Calculated properties

Compound & Symmetry & Case & Functional & Remark & Result \\
\hline
ordered W$_{0.25}$Mo$_{0.75}$N & P$\bar{6}$m2 & - & PW91 & - & electronic density of states near the Fermi level (within about 0.4 eV) 0.424 states/eV per atom \\
PtSSe & P$\bar{3}$m1 & Br$_\text{S}$ defect, 1/8 substitution & PBE+D3(BJ) & - & electronic density of states near the Fermi level (within about 0.4 eV) 0.275 states/eV per atom \\
NbSiC2 & P3m1 & - & LAK & - & electronic density of states near the Fermi level (within about 0.4 eV) 0.287 states/eV per atom \\
ScNbS$_{2}$Se$_{2}$ & P3m1 & Cl$_\text{Se}$ defect (next to 3 Sc), 25% Cl substitution & rev-vdW-DF2 & doubtful & electronic density of states near the Fermi level (within about 0.4 eV) 0.534 states/eV per atom \\
WTiMo2Te8 & Cm & neutral Mo vacancy, 24-atom cell & optB88-vdW & - & electronic density of states near the Fermi level (within about 0.4 eV) 0.630 states/eV per atom \\
HfTi3N4 & P4/mmm & C substituting for N (next to 6 Ti), 6.25% C & r²SCAN & - & electronic density of states near the Fermi level (within about 0.4 eV) 0.392 states/eV per atom \\
NbSSe & - & P$_\text{Se}$ defect in a sheet, 25% P substitution & WC & - & electronic density of states near the Fermi level (within about 0.4 eV) 0.750 states/eV per atom \\
ordered Hf$_{0.5}$Zr$_{0.5}$N & P3m1 & Ti$_\text{Zr}$ defect (site 3 of 3), 16.7% Ti substitution & MS2 & - & electronic density of states near the Fermi level (within about 0.4 eV) 0.334 states/eV per atom \\
Pb3SiGe4 & P-43m & - & AM05 & - & electronic density of states near the Fermi level (within about 0.4 eV) 0.155 states/eV per atom; highest phonon frequency at q = 0 for the cell used in the calculation 321.2 cm-1; formation energy referenced to the F$\bar{4}$3m phases of SiGe and PbGe 48.31 meV atom⁻¹ \\
MoReS2Te2 & Imm2 & - & r2SCAN+SOC & - & electronic density of states near the Fermi level (within about 0.4 eV) 0.382 states/eV per atom \\
W$_{2}$Ti$_{2}$C$_{3}$Si & P$\bar{3}$m1 & Nb$_\text{W}$ defect (6-fold site), 25% Nb substitution & MS2 & - & electronic density of states near the Fermi level (within about 0.4 eV) 0.361 states/eV per atom \\
YRe$_{2}$GeC & Cmcm & - & r²SCAN & - & electronic density of states near the Fermi level (within about 0.4 eV) 0.517 states/eV per atom \\
diamond-cubic Ge & Fd$\bar{3}$m & As$_\text{Ge}$ defect, 12.5% As substitution & rSCAN & - & electronic density of states near the Fermi level (within about 0.4 eV) 0.299 states/eV per atom \\
Al$_{4}$HfZrC$_{5}$ & R3m & - & LDA & - & electronic density of states near the Fermi level (within about 0.4 eV) 0.159 states/eV per atom \\
PtSeTe & P3m1 & Sb substituting for Te, 11.1% Sb & r²SCAN & doubtful & electronic density of states near the Fermi level (within about 0.4 eV) 0.265 states/eV per atom \\
WSiGe & Pmmn & As$_\text{Ge}$ defect, 1/8 substitution & r²SCAN & - & electronic density of states near the Fermi level (within about 0.4 eV) 0.192 states/eV per atom \\
AgAu$_{4}$CuSn$_{6}$ & R3 & - & PBEsol & - & electronic density of states near the Fermi level (within about 0.4 eV) 0.359 states/eV per atom \\
Mo3ReS7Te & P3m1, #156 & - & optB88-vdW & - & electronic density of states near the Fermi level (within about 0.4 eV) 0.193 states/eV per atom \\
ZrWC & P3m1 & - & LDA & - & electronic density of states near the Fermi level (within about 0.4 eV) 0.597 states/eV per atom \\
NbSe$_{2}$ & - & sheet & PBE & doubtful & electronic density of states near the Fermi level (within about 0.4 eV) 0.710 states/eV per atom \\
Nb$_{2}$Cr$_{2}$CN & P4mm & Mn$_\text{Cr}$ defect (next to 1 N), 1/8 substitution & LDA & doubtful & electronic density of states near the Fermi level (within about 0.4 eV) 0.495 states/eV per atom \\
TaMoSe$_{4}$ & P$\bar{6}$m2 & Cl$_\text{Se}$ defect (next to 3 Mo), 1/16 substitution & optB88-vdW & - & electronic density of states near the Fermi level (within about 0.4 eV) 0.451 states/eV per atom \\
Sc$_{4}$COCl$_{4}$ & - & sheet & PW91 & - & electronic density of states near the Fermi level (within about 0.4 eV) 0.270 states/eV per atom \\
Cr3Si-type Mo$_{3}$Si & - & As$_\text{Si}$ defect, 1/8 substitution & PBEsol & - & electronic density of states near the Fermi level (within about 0.4 eV) 0.493 states/eV per atom \\